First-principles data

TiSi (space group Pnma), dissolved Pt, rich limits set by the pure elements or spontaneous vacancies, ignoring other compounds | optB86b-vdW on r2SCAN geometries (remark: the same calculation in r2SCAN missed its lab check) | activation energy for Ti-vacancy-mediated diffusion at equilibrium under Ti-rich conditions, referenced to the most stable site: 8.91 eV | equilibrium E_a for Ti-vacancy-assisted diffusion from the ground-state site, Si-rich: 4.40 eV
Ru-Ti compound RuTi (space group Pm3̄m, cubic), Ta dissolved, chemical-potential range limited by precipitation of the pure elements or by vacancies forming spontaneously, without other compounds as competing phases | r2SCAN (remark: this method missed its lab check) | equilibrium E_a for Ti-vacancy-assisted diffusion from the ground-state site, Ru-rich: 5.40 eV | activation energy for Ti-vacancy-mediated diffusion at equilibrium under Ti-rich conditions, referenced to the most stable site: 7.25 eV
TiSi2 (space group Cmcm), dissolved Re, rich limits set by the pure elements or spontaneous vacancies, ignoring other compounds | PBEsol on r2SCAN geometries (remark: the same calculation in r2SCAN missed its lab check; this route is in doubt) | activation energy for Ti-vacancy-mediated diffusion at equilibrium under Ti-rich conditions, referenced to the most stable site: 9.24 eV | equilibrium E_a for Ti-vacancy-assisted diffusion from the ground-state site, Si-rich: 5.32 eV